crystal & space group & system & functional & remark & result & expt. \\
\hline
Ge solute at the Σ9(114)[1$\bar{1}$0] STGB in fcc Rh & - & most energetically favourable site, 1 impurity atom per 1.23 nm² & r2SCAN & - & shortest Ge-Rh distance from the solute 2.53 Å; Bader charge of the Ge solute 0.49 e; Voronoi volume of the Ge solute 13.8 Å³ & - \\
hydroxylated monoclinic HfO$_2$($\bar{1}$11) surface (2.3 terminal OH/nm², 2.3 bridging OH/nm²) & - & Si atom (bonded to 2 H, and to O and Hf of the surface) of intact adsorbed SiH2, coverage = 0.76/nm2 & r2SCAN on r2SCAN+rVV10 geometries & - & Bader charge of Si (ground state) 1.60 e; Bader charge of Si (with the core hole, counting its charge) 1.31 e; adsorbate's gain of Bader electrons with the core hole (which overstates the charge transfer) 0.49 & - \\
Sc$_2$Al & P6$_3$/mmc & random vacancies on the Sc sublattice, c = 5.9/100 per lattice site, or 9% relative to Sc sites only, static ions, directional average & PBEsol + Kubo-Greenwood & many defects may have changed form on relaxing & residual resistivity 163 μΩ cm; residual resistivity per defect concentration 28 μΩ cm per % of sites & - \\
clean RuO$_2$(110) surface & - & ordered monolayer of the amine C4H11N (R-NH2 → RNH2*, R = butyl), surface density 2.55 molecules per nm², 1 in each cell & BEEF-vdW on rev-vdW-DF2 geometries & not checked against measurements; r2SCAN+rVV10's magnetism here may be an artefact & work function of the uncoated surface 5.78 eV & - \\
the transition state of the gas-phase protolysis TaH3Cp2 + N2H4 → TaH2(NH2NH)Cp2 + H2 & - & singlet path & ωB97X-D3(BJ) & - & H-H distance (forming bond) 1.57 Å; H-H Mayer bond order (forming bond) 0.20 & - \\
bare AlN(10$\bar{1}$0) & - & band of the Al-O stretch of O bonded to Al and Mo (mixed with the Mo-O stretch of O bonded to Al and Mo; one mode per cell) at the reacting site after the step MoO2Cl2 → MoO2Cl* + Cl*, lateral cell size 0.9 nm² & PBEsol & not checked against measurements; the product may have lower forms; rough, from few k-points & infrared intensity (per cell, summed over both in-plane directions) 2.0 km/mol & - \\
scandium ad-atom on a single freestanding sheet of 2H-phase MoSe$_2$ & - & - & HSE06 & the same atoms are lower as another defect; such sites, shapes and spins missed their lab check & height of the Sc atom above the sheet's outer atomic plane (charge -1) 1.24 Å; Bader charge of the Sc atom (charge -1) 1.48 e & - \\
zinc monoselenide (ZnSe) & - & point defect Ge$_\text{Zn}$, +2 charge state, 1 × 10²⁰ defects per cm³, excluding phonon scattering by free carriers & r2SCAN + T-matrix and Boltzmann transport & this method missed its lab check on dopants that give free carriers; the defect's scattering is probably a little low; the change in the bonds probably reaches beyond the atoms calculated & lattice thermal conductivity at 200 K 21.7 W/(m K); lattice thermal conductivity at 400 K 10.9 W/(m K); lattice thermal conductivity at 600 K 7.10 W/(m K) & - \\
magnesium aluminium oxide spinel & Fd$\bar{3}$m & point defect Si$_\text{i}$ & r2SCAN & the spin is unsure; a lower state may be missing & unpaired electrons (charge +2) 0.0; unpaired electrons (charge 0) 2; unpaired electrons (charge -1) 1; unpaired electrons (charge -2) 0.0; local moment on the Si atom (charge 0, in its PAW sphere) 0.51 μB; local moment on the Si atom (charge -1, in its PAW sphere) 0.22 μB & - \\
silanol-terminated SiO$_2$ (α-cristobalite, (101) face) with 4.9 single ≡Si–OH sites per nm² & - & C atom (in a molecule with no bond to the surface; bonded to 3 H and C; C-C 1.52 Å) of intact adsorbed Zr(NEtMe)4, coverage = 0.61/nm2 & PBEsol ΔSCF on r2SCAN+rVV10 geometries & not checked against measurements; at best metastable, as a reacted form is lower & core-level C 1s binding-energy shift (relative to C bonded to 3 H and C in gaseous Zr(NEtMe)4) 0.34 eV & - \\
P replacing In near the interface between pseudomorphic In$_{0.5}$Ga$_{0.5}$As and the InP(001) substrate & - & 3.8 Å from the interface 1 plane, in InP, coordinated to 4 P & TASK & one site in one model; one charge is only metastable; the same calculation in HSE06 missed its lab check & transition level above valence band of In0.5Ga0.5As (0/-1) 1.16 eV & - \\
the aqueous equilibrium [MoOF(OH)2(H2O)2] ⇌ [MoOF(OH)3(H2O)]⁻ + H⁺ & - & - & PBE0-D3(BJ)/SMD//B3LYP-D4 with no outer waters and a literature proton hydration energy & the same calculation in ωB97M-V/SMD missed its lab check; the method's mean absolute error on like measurements is 4.1 log units & pKa at 25 °C 4.5 & - \\
barium difluoride (BaF$_2$) & Fm$\bar{3}$m & CaF2-type & r2SCAN & - & lattice constant a 6.194 Å & a = 6.2 Å (cF12) \\
gas-phase oxidative addition Cu(hfac) + SiH2Cl2 → CuH(SiHCl2)(hfac) & - & hfac: hexafluoroacetylacetonate & ωB97M-V on a saddle from the learned potential OrbMol-v2 & not checked against measurements; DFT didn't confirm this saddle & transition-state electronic energy relative to the separated reactants (triplet path, step 2 of 2) 223.3 kJ/mol & - \\
1H-WSe$_2$ monolayer, free-standing, with two side-by-side Se vacancies in the upper Se plane and one Li atom & - & binding site reached from above the sheet & r2SCAN+rVV10 & - & shortest Li-Se distance 2.84 Å & - \\
pristine W(110) & - & band of the C-H stretch of CH3 bonded to N (the lower in wavenumber of 2 such; 2 modes per cell) at the reacting site after the step SiMe3(NMe2) → SiMe3* + NMe2*, lateral cell size 1.1 nm² & PBEsol & such values missed their lab check in r2SCAN+rVV10; the product may have lower forms & harmonic wavenumber (intensity-weighted mean) 2745 cm-1 & - \\
amorphous InGaZnO$_4$ with a surface OH density of 6.9 nm⁻² & - & band of the skeletal bend at Si bonded to four O (mixed with the skeletal bend at O bonded to C and Si; the lower in wavenumber of 2 such; 5 modes per cell) at the reacting site after the step O-H* + Si(OEt)4 → O-Si(OEt)3* + EtOH, lateral cell size 1.2 nm² & rev-vdW-DF2 & not checked against measurements; one small patch, and a learned potential made the glass; the product may have lower forms; less sure, as it couples to atoms that were held & infrared intensity (per cell, field normal to the surface) 19 km/mol & - \\
interstitial O in amorphous In-Ga-Zn oxide (In:Ga:Zn = 5:1:6) & - & at a site where it rests at charge 0 as a peroxide ion, with O bonded to Ga at 1.88 Å, In at 2.37 Å, and O bonded to Zn at 2.01 Å, Zn at 2.12 Å, In at 2.36 Å & r2SCAN & a learned potential made the glass; not checked against measurements, and a related check on crystals missed; one site in one model; includes a lasting rearrangement of the glass & transition level above valence band (0/-2) 0.28 eV & - \\
tetragonal (P42/nmc) ZrO2 with Si on 3.12% of the cation sites and Ce on 3.12% of the cation sites & - & stress-free, one quasi-random Zr30SiCeO64 cell & r2SCAN+rVV10 & - & effective coordination number of Si 4.0; mean bond length of Si 1.676 Å; effective coordination number of Zr 6.6; mean bond length of Zr 2.151 Å; effective coordination number of Ce 7.7; mean bond length of Ce 2.298 Å & - \\
clean TiC(100) surface & - & ordered monolayer of the carboxylic acid C9H18O2 (R-COOH → RCOO* + ½ H2, R = octyl), surface density 4.29 molecules per nm², 2 in each cell & rev-vdW-DF2 & not checked against measurements & reaction energy per molecule (from the uncoated surface and the gas, negative if favourable) -1.64 eV; reaction energy per area (from the uncoated surface and the gas, negative if favourable) -7.0 eV/nm²; work function of the uncoated surface 4.69 eV & - \\
Hf at the Mo(110)/TiN(111) coincidence interface with Ti-terminated TiN & - & 1 solute per 0.98 nm², 14:13 surface unit cell match, twist angle 0.8°, TiN strain 0.2% and -2.7% & r2SCAN & not checked against measurements; an idealized interface, with no sites tried inside the TiN & free-surface segregation energy from a substitutional site in bulk Mo (negative if bound) (solute on the Mo fracture surface) -0.72 eV & - \\
reaction CH$_3$CH(CH$_3$)OH* → CH$_3$CH(CH$_2$)OH* + H* on Ru(0001) precovered with 1.3 hfac per nm² & - & 1.59 nm² cell, hfac: hexafluoroacetylacetonate & RPBE//rev-vdW-DF2 & the clean surface's cell may differ in width & energy of the transition state less that on the clean surface, both relative to the gas -0.26 eV & - \\
gas-phase ligand exchange PtH2(MeCp)(CH3) + SiH4 → PtH3(MeCp) + SiH3CH3 & - & - & transition-state theory with Eckart tunneling on r2SCAN-D4//ωB97X-D3(BJ) & not checked against measurements; a far lower saddle may exist & log10 of the rate constant in cm³ molecule⁻¹ s⁻¹ (100 °C, high-pressure limit) -37.7; log10 of the rate constant in cm³ molecule⁻¹ s⁻¹ (200 °C, high-pressure limit) -32.6; log10 of the rate constant in cm³ molecule⁻¹ s⁻¹ (300 °C, high-pressure limit) -29.2; log10 of the rate constant in cm³ molecule⁻¹ s⁻¹ (400 °C, high-pressure limit) -26.8 & - \\
atom of tantalum in place of silicon at the coincidence boundary between the Si-terminated (111) face of CoSi$_2$ and (0001)-oriented β-Si$_3$N$_4$ & - & 1 solute per 0.49 nm², 4:1 surface unit cell match, twist angle 0°, Si$_3$N$_4$ strain -1.2% and -1.2% & r2SCAN & not checked against measurements; an idealized interface, with no sites tried inside the Si3N4; depends on the coverage, as the cell is narrow & segregation energy from a substitutional site in bulk CoSi2 (negative if bound) (most stable site) -0.20 eV & - \\
gas-phase reaction SiH$_2$Cl$_2$ + HBr → SiHBrCl$_2$ + H$_2$ & - & - & ωB97X-D3(BJ) & - & reaction entropy at 298 K and 1 bar -20.2 J/(mol K); zero-point contribution to the reaction enthalpy -7.8 kJ/mol & - \\
one phosphorus atom on suspended defect-free monolayer 1H-MoS$_2$ & - & as landed & r2SCAN+rVV10 & - & harmonic wavenumber of the guest with the sheet held still (highest mode) 388 cm-1; harmonic wavenumber of the guest with the sheet held still (2nd highest mode) 107 cm-1 & - \\
tetragonal SrTiO3 & I4/mcm & Ir on Ti's site, net spin 1 μB at charge 0 and 0 μB at charge -1 & HISS & depends on the cell's size; may include a distortion of the host itself; this method missed its lab check & transition level above valence band (0/-1) 2.35 eV; transition level below conduction band (0/-1) 1.71 eV & - \\
amorphous In-Zn oxide (In:Zn = 5:1) & - & Zn atom (neighbours O at 1.95, 2.05, 2.05 and 2.19 Å; H at 1.89 Å; nearest metal In at 3.06 Å; 1.89 Å from the defect) at an O vacancy holding one H (charge +1; as H on metal; the missing O was bonded to 3 In and 1 Zn; nearest metals In at 1.8 Å, In at 2.0 Å, Zn at 2.2 Å, In at 2.4 Å and In at 3.4 Å) & LAK ΔSCF on r2SCAN geometries & not checked against measurements; a learned potential made the glass; includes a lasting rearrangement of the glass; without the cell's charged background, about 0.2 eV higher per unit of positive charge & core-level Zn 2p binding-energy shift (relative to its element's mean in the defect-free film) 0.53 eV & - \\
H_i near the SiO$_2$/4H-SiC interface, polar (0001) and (000-1) faces & - & a-SiO$_2$ on 4H-SiC(000$\bar{1}$), C face, interface 2, 3.1 Å into the SiO$_2$, neighbours 1 O at q = +1, 1 O at q = -1 & TASK & one site in one model; shallow levels aren't counted; its rebonding leaves an atom further out short of a bond; the H stays a proton, with its electrons on the stack's own atoms & stable charge with the Fermi level at the VBM of 4H-SiC 0.00 e; stable charge with the Fermi level at the CBM of 4H-SiC -1 e & - \\
clean nickel (111) surface & - & ordered monolayer of the alkyne C8H6 (R-C≡CH → RCC* + ½ H2, R = phenyl), surface density 4.81 molecules per nm², 2 in each cell & rev-vdW-DF2 & - & mean number of bonds to the surface 5.5 per molecule; mean bond length from the molecule's C to the surface's Ni 1.97 Å & - \\
gas-phase reaction Ta(CH$_3$O)$_2$(OH)$_3$ + H$_2$O → Ta(CH$_3$O)(OH)$_4$ + CH$_3$OH & - & - & transition-state theory with Eckart tunneling on ωB97M-V//ωB97X-D3(BJ) & this method missed its lab check on rates; overstated, as the saddle lies below the reactants & log10 of the reaction probability per collision (100 °C, high-pressure limit) -4.0; log10 of the reaction probability per collision (200 °C, high-pressure limit) -4.1; log10 of the reaction probability per collision (300 °C, high-pressure limit) -4.2; log10 of the reaction probability per collision (400 °C, high-pressure limit) -4.2 & - \\
perovskite-type SrTiO$_3$ in which calcium replaces 2 of the strontium atoms and zirconium replaces 2 of the titanium atoms in 8 formula units & - & one special quasirandom structure, stress-free, space group P1, pseudo-cubic axes ordered a ≤ b ≤ c & PBEsol on r2SCAN+rVV10 geometries & not checked against measurements & mean Born effective charge of Ca along a 2.55 e; mean Born effective charge of Ca along b 2.48 e; mean Born effective charge of Ca along c 2.54 e; mean Born effective charge of Sr along a 2.51 e; mean Born effective charge of Sr along b 2.53 e; mean Born effective charge of Sr along c 2.57 e & - \\